Calculated properties

BLYP run on CuGaO₂ (No. 33), (100)-oriented surface, 8.0 Å film finished: electron affinity χ = 4.65 eV
DFT (PBEsol) run on HgS, (110) film, about 10 Å thick, with Te for the outermost S finished: electron affinity χ = 4.47 eV
HSE06@PBE run on Ruddlesden-Popper Ba₂PbO₄ (No. 139), (001)-oriented surface, 13.3 Å film finished: electron affinity χ = 2.35 eV
DFT (LDA) run on HfZrS₄ (No. 12), sheet, 2 layers finished: electron affinity χ = 5.63 eV